Calculated properties

As measured, bulk SrS (face-centred cubic, Fm-3m) has a band gap of 4.3 eV.
Task: estimate the rVV10 result for the (110) facet of rock salt SrS (6.3 Å thick layer).
Answer: calculated bandgap 1.1 eV

Q: What does HSE give for In substituting for Hg (site 1 of 2) in MgCd3Hg2Te6 (space group P1) (1 in 4) (remark: doubtful: it includes the strain energy of another functional's geometry)?
A: The substitution energy E$_{sub}$ is 0.4 eV.

Q: What does GGA-PBEsol give for a Pt$_{\mathrm{Ag}}$ center (site 1 of 2) in tetragonal Pd$_{12}$Ag$_{3}$Ga (space group P4/mmm, tetragonal) (1 out of 6)?
A: The DOS within ~0.4 eV of E$_{F}$ is 1.074 states/eV per atom.

Task: estimate the r²SCAN result for Pt substituting for Nb (12-fold site) in Nb5Se4 (space group I4/m) (20% Pt).
Answer: lattice constant a 10.11 Å, cell parameter along the c axis 3.278 Å, average distance from the impurity site to the 12 nearest atoms 2.900 Å and ΔV/V (per-atom volumes) -1.866 %

Q: What does r²SCAN give for a neutral Ag-on-Cu antisite (site 1 of 2) in AgCu2I4 (space group I-4) (35-atom cell)?
A: The average displacement of first-nearest-neighbor atoms away from the defect site is 0.206 Å and the maximum host-atom displacement is 0.224 Å.

Task: estimate the HSE result for Fr2Ag4Cu2TeS3 (space group Cm).
Answer: energy relative to the composition-weighted average of FrAg$_{2}$CuTe$_{2}$ and FrAg$_{2}$CuS$_{2}$ in their C2/m forms 5.702 meV atom⁻¹

Q: What does LDA give for the (100) facet of orthorhombic MgHg$_{2}$Te$_{3}$ (space group Cmc2$_{1}$, orthorhombic) (6.9 Å thick layer)?
A: The calculated smallest valence-to-conduction band gap at the same k-point is 1.819 eV.

When undoped SnS2 (CdI2 type, berndtite, P-3m1) is measured, the band gap is 2.2 eV.
Task: estimate the LDA result for a Ca$_{\mathrm{Sn}}$ center (site 2 of 2) in rhombohedral SnS$_{2}$ (space group R-3m, rhombohedral) (1 out of 12) (remark: doubtful: the moment doesn't fit the electron count, so bands are partly filled on this k-mesh).
Answer: calculated max. energy gap near E$_{F}$ 0.615 eV and calculated gap between the highest occupied and lowest unoccupied levels 0.000 eV

Task: estimate the optPBE-vdW result for a V$_{\mathrm{Sn}}^{0}$ center (site 6 of 7) in triclinic Sn$_{7}$Ge$_{9}$ (space group P1, triclinic) (supercell of 32 atoms, under tin-rich conditions) (remark: doubtful: it includes the strain energy of another functional's geometry).
Answer: E$_{f}$ 0.7 eV

Q: What does HSE give for the (001) facet of tetragonal MgAgBi (space group P4/nmm, tetragonal) (6.9 Å thick layer) (remark: doubtful)?
A: The WF is 3.7 eV.

Task: estimate the HISS result for a (010) slab of orthorhombic SrCuCo2F8 (strontium copper cobalt fluoride) (space group Cmmm) (t_film = 10.8 Å).
Answer: total magnetic moment per atom 0.6 μB per atom

Task: estimate the GGA-PBEsol result for a Cu$_{\mathrm{i}}^{0}$ center in monoclinic InGa$_{4}$AsSb$_{4}$ (space group Cm, monoclinic) (30-site supercell).
Answer: calculated gap between the highest occupied and lowest unoccupied levels 0.000 eV

Task: estimate the LDA result for a V$_{\mathrm{Sb}}^{0}$ center (site 2 of 2) in monoclinic ScBiSb$_{2}$Te$_{6}$ (space group Cm, monoclinic) (30-atom simulation cell, with respect to the elemental phases).
Answer: E$_{f}$ 1.8 eV

Q: What does HSE give for the (100) facet of orthorhombic AgPSe (space group Pnma, orthorhombic) (18.4 Å thick layer) (remark: doubtful: it includes the strain energy of another functional's geometry)?
A: The surface formation energy is 0.1 J m⁻².

Q: What does r²SCAN give for a Ni$_{\mathrm{Cu}}$ center in tetragonal La$_{2}$Pd$_{3}$CuAl$_{4}$ (space group P-4m2, tetragonal) (1 out of 4)?
A: The lattice constant a is 4.398 Å, the cell parameter along the c axis is 10.06 Å, the average distance from the impurity site to the 4 nearest atoms is 2.457 Å and the ΔV/V (per-atom volumes) is -0.334 %.

Task: estimate the HISS+SOC result for the (100) surface of Ti2Pt2Pd (space group P4/mbm) (3.6 Å film) (remark: doubtful: it includes the strain energy of another functional's geometry).
Answer: surface formation energy 2.1 J m⁻²